Simulation summary

When sulfur on the oxygen site next to barium on the hafnium site (SO–BaHf) in m-hafnia (lowest formation energy configuration for each q) is calculated with HSE06 hybrid DFT (remark: not checked against measurements), the hydrostatic strain-induced shift in formation energy for charge state q = -2 at ΔV/V = -1.5%, with EF at the valence band maximum is 439 meV, the hydrostatic strain-induced shift in formation energy for charge state q = -2 at ΔV/V = +1.5%, with EF at the valence band maximum is -452 meV, the formation energy at -2% (001) biaxial strain relative to the unstrained crystal, charge state -2, Fermi level at the valence band maximum is 1461 meV, the formation energy at +2% (001) biaxial strain relative to the unstrained crystal, charge state -2, Fermi level at the valence band maximum is -1301 meV, the formation energy change ΔE_form at the VBM for defect charge -2 (uniaxial stress ∥ [100], -1% strain) is 182 meV and the formation energy change ΔE_form at the VBM for defect charge -2 (uniaxial stress ∥ [100], +1% strain) is -201 meV.